Computed values

With r2SCAN, we obtain for H trapped at a vacancy of Mo in MoSi2 [I4/mmm] (H next to 1 Si) (remark: not checked against measurements) a binding energy of interstitial H to the vacancy (positive if they attract, without zero-point energy) of 0.67 eV and a binding energy of interstitial H to the vacancy (positive if they attract, with zero-point energy) of 0.71 eV.